## Hf2Rh5GaB2 (P4/mbm)
r2SCAN meta-GGA results
atomic volume: 13.3 Å^3/atom

## Np2CsSe6 (C2/m)
r2SCAN+rVV10 results
spontaneous magnetization: 0.29 T
spin polarization at the Fermi level: 100 %

## MnLi2H5 (Pmn2_1)
HSE06 hybrid DFT results
calculated minimum direct band gap: 1.51 eV

## IrCuTe4 (C2/m)
r2SCAN+rVV10 results
calculated electronic band gap: 0.00 eV

## InNi6Sb (Pmm2)
r2SCAN meta-GGA results
electron occupation of the 3d subshell per nickel atom: 8.9
E_F-referenced center of mass of the occupied Ni 3d partial DOS: -1.75 eV
electron occupation of the 5s subshell per indium atom: 1.3
E_F-referenced center of mass of the occupied In 5s partial DOS: -7.01 eV
electron occupation of the 5p subshell per indium atom: 2.6
E_F-referenced center of mass of the occupied In 5p partial DOS: -3.88 eV

## AlGa3Co8Mn4 (R-3m)
r2SCAN meta-GGA results
Drude plasma energy ħΩ_p: 3.26 eV
√⟨v_F²⟩: 3.64 ×10⁵ m/s
electrical resistivity times electron MFP: 17.7 ×10⁻¹⁶ Ω m²
minimum plasma frequency: 0.76 eV
largest principal plasma frequency: 3.96 eV
electrical resistivity times electron mean free path (ρ·λ) for transport along the best axis: 12.1 ×10⁻¹⁶ Ω m²

## Pt7RhB3 (Cm)
r2SCAN meta-GGA results
Drude plasma energy ħΩ_p: 5.05 eV
√⟨v_F²⟩: 5.40 ×10⁵ m/s
electrical resistivity times electron MFP: 11.3 ×10⁻¹⁶ Ω m²
minimum plasma frequency: 4.44 eV
largest principal plasma frequency: 5.70 eV
electrical resistivity times electron mean free path (ρ·λ) for transport along the best axis: 9.59 ×10⁻¹⁶ Ω m²

## Zr4RuIr3 (I4/mmm)
r2SCAN meta-GGA results
ε_1 at 633 nm: -2.0
Im(ε) at 633 nm: 19